Q: What does DFT (r2SCAN) give for Be$_4$CdS$_5$ [P3m1]?
A: The effective mass of electrons is 0.98 m_e.

Task: estimate the r2SCAN+rVV10 result for Y$_2$Ni$_2$Zn [Immm].
Answer: N(E) within ~0.2 eV of E$_F$ 0.619 states/eV per atom